First-principles data

The Be-Mg pair (Be_In–Mg_In) in zincblende InP (charge 0, atom: Be with 4 P at 2.16 to 2.21 Å, part of the defect) was studied in r²SCAN ΔSCF (remark: such values missed their lab check, which had only other elements; one k-point can split like atoms by about 0.3 eV; functionals differ on Be's initial-state shifts), where its initial-state part of the Be 1s shift (relative to Be on In's site at charge -1) equals 0.07 eV and its final-state (screening) part of the Be 1s shift (relative to Be on In's site at charge -1) equals 0.01 eV.
Within transition-state theory on r²SCAN+rVV10, the reaction O-H* + SiCl4 → O-SiCl3* + HCl (first ligand exchange) on hydroxylated β-Ga2O3(010), with 5.8 terminal OH and 5.8 bridging OH per nm² (1.37 nm² cell) (remark: this method missed its lab check on barriers; a higher saddle may lie on the way) is found to have a log10 of the rate of crossing the barrier in s⁻¹ (from the gas at 1 Torr, per free site, 200 °C) of 3.8, a log10 of the rate of crossing the barrier in s⁻¹ (from the gas at 1 Torr, per free site, 300 °C) of 3.3 and a log10 of the rate of crossing the barrier in s⁻¹ (from the gas at 1 Torr, per free site, 400 °C) of 3.0.
an O vacancy near the interface of HfO2/SiO2 on Si(001) (model 2) (3.7 Å from the second SiO2/HfO2 interface, numbered 3, into amorphous HfO2, 3 Hf bonded) was studied in HISS (remark: one site in one model; a lower structure may be missing; the same calculation in HSE06 missed its lab check), where its effective correlation energy U (charge +1) equals -0.02 eV.
An O atom (bonded to 3 In and 1 Zn; 3.50 Å from the defect) at an O vacancy holding one H (charge +1; as H on metal; the missing O was bonded to 3 In and 1 Zn; nearest metals Zn at 1.8 Å, In at 2.2 Å, In at 2.3 Å, In at 2.8 Å and In at 2.9 Å) in amorphous indium zinc oxide with an atomic In:Zn ratio of 1:1 was studied in r2SCAN (remark: such values missed their lab check; a learned potential made the glass), where its quadrupole coupling C_Q of ¹⁷O equals 3.23 MHz and its field-gradient asymmetry η equals 0.74.
Within ωB97X-D3(BJ), the first-order saddle point on the gas-phase protolysis pathway from MoBr4 + HCOOH to Mo(HCOO)Br3 + HBr (triplet PES) is found to have a H-Br distance (forming bond) of 1.43 Å and a H-Br Mayer bond order (forming bond) of 0.93.
Within PBEsol, a single Ta adatom at a triangular-microfacet step edge (B step) on the (111) face of Al (remark: the same calculation in r2SCAN+rVV10 missed its lab check on metal adatoms; the adatom is metastable, as it's lower once it enters or rearranges the surface; the adatom is partly embedded, or the surface buckles under it) is found to have an adsorption energy at the step's foot, from the free atom (negative if bound) of -6.811 eV.
Within LC-ωPBE-D3(BJ)/SMD//B3LYP-D4, Ge(SiH3)(OH)F–SiH3 + H2O (aqueous Ge–Si cleavage, SiGe cluster model) (alt. to lowest path found, direct mechanism with no adduct intermediate, pure H₂O, 3 additional explicit H₂O) (remark: this method missed its lab check; ωB97M-V's barriers for Ge and SiGe are far above those from measured etch rates) is found to have a Gibbs energy barrier at 25 °C (largest rise from the reactants or any minimum reached first) of 166.6 kJ/mol.
Within ωB97X-D3(BJ), the exit-channel complex of the protolysis ScHBr2(g) + H2(g) → ScH2Br(g) + HBr(g) (S = 0) is found to have a Sc-Br distance (bond that the reaction breaks) of 2.78 Å, a Sc-Br Mayer bond order (bond that the reaction breaks) of 0.35, a H-H distance (bond that the reaction breaks) of 4.01 Å, a H-H Mayer bond order (bond that the reaction breaks) of 0.00, a Sc-H distance (bond that the reaction forms) of 1.80 Å and a Sc-H Mayer bond order (bond that the reaction forms) of 0.96.
Within B3LYP-D4/C-PCM, the third transition state in the aqueous cleavage of the Si-N bond of Si(NH2)2(OH)-NHSiH3 (a cluster model of silicon nitride) by NH2OH (by its O) (3 further explicit waters, etchant at 1 mol/L, associative path; at this point: H transfer) is found to have a Si-N distance (bond to the leaving group) of 1.912 Å and a magnitude of the imaginary frequency of 857 cm-1.
Within r2SCAN, an O atom (bonded to 2 In, 1 Ga and 1 Zn; 2.92 Å from the defect) at interstitial H (charge -1; as a hydroxyl; nearest metals Zn at 2.4 Å, In at 2.5 Å, Zn at 2.7 Å, In at 2.8 Å and In at 3.0 Å) in a-In–Ga–Zn–O with cation ratio In:Ga:Zn = 4:1:1 (remark: not checked against measurements; a learned potential made the glass; it may ionize in a larger cell; metals trap two of the electrons, and in HSE06 such forms are almost never as stable as charge +1; without the cell's charged background, about 0.2 eV higher per unit of positive charge; with the core hole its sign may differ) is found to have an initial-state O 1s binding-energy shift (relative to its element's mean in the defect-free film) of 0.28 eV and an initial-state O 1s binding-energy shift (relative to the same atom without the defect) of -0.04 eV.
The band of the twist of CH2 bonded to C and N (3 modes per cell) at the reacting site after the step Si-H* + Hf(NEtMe)4 → Si-Hf(NEtMe)3* + HNEtMe on Si0.5Ge0.5(100)-(2×1), with one H on each dimer atom (1.2 nm² cell) was studied in r²SCAN+rVV10 (remark: one random arrangement of the alloy; the product may have lower forms), where its share of the named motion in the band equals 58 %.
polar orthorhombic (Pca21) Hf0.5Zr0.5O2 with Ti on 12.5% of the cation sites (clamped to the polar phase's (111) plane at -2% biaxial strain, in its own lowest orientation, one quasi-random Hf14Zr14Ti4O64 cell) was studied in PBEsol (remark: not checked against measurements), where its energy relative to the polar Pca21 film equals -0.5 meV per formula unit.
(Mg, Hf) co-doped layered hexagonal GaN with 8.33% Mg and 8.33% Hf on the cation sites, layers held flat (in-plane lattice fixed to that of wurtzite (0001) at 0% biaxial strain, one Ga40Mg4Hf4N48 special quasirandom structure) was studied in r²SCAN+rVV10 (remark: not checked against measurements), where its lattice constant a equals 3.229 Å and its lattice constant c equals 4.956 Å.
Within r²SCAN+rVV10, the reaction Si-O + HBr → Si-Br + H-O of one molecule with one Si-O bond in hydrogen-free silicon oxycarbide glass with 9 atomic percent carbon (simulated as Si42C10O64) (at the TS for a typical Si–O bond with length 1.66 Å and Si–O–Si angle 129°, attacked Si having 3 O and 1 C neighbors, leaving O having 2 Si) (remark: the glass is a bond-switching model; the attacked bond doesn't fully break) is found to have a Bader charge of the attacked Si of 3.00 e, a Bader charge of the leaving O of -1.55 e, a Bader charge of the molecule's Br of -0.60 e and a Bader charge of the transferred H of 0.64 e.
Within r2SCAN, interstitial C at the Si-terminated CoSi2(111)–N-terminated WC-type TaN(0001) coincidence boundary (minimum-energy interstitial site, 1 solute atom/0.86 nm², supercell matching 7:12 surface cells, rotation θ = 10.9°, ε(TaN) = -2.2%, -2.2%) (remark: not checked against measurements; an idealized interface, with no sites tried inside the TaN; it's nearly two separate defects in one place; a lower structure may exist; the clean interface may be only metastable) is found to have a segregation energy from its most stable form, which pushes one Co off its site into an interstice, in bulk CoSi2 (negative if bound) of -2.44 eV.
Within HSE06 ΔSCF, a C atom (bonded to 1 H at 1.09 Å and 3 Si at 1.99 to 2.01 Å; 3.7 Å from the defect's centre; 0.5 Å into the amorphous SiO2 from the interface at the Si face (0001) of 4H-SiC) at an O vacancy (charge 0; 2.7 Å into the amorphous SiO2 from the interface at the Si face (0001) of 4H-SiC) in a stack of SiO2 on the polar faces of 4H-SiC (remark: atoms' shifts narrowly missed their lab check; one small model of the interface) is found to have a core-level C 1s binding-energy shift (relative to the same atom without the defect) of 0.03 eV.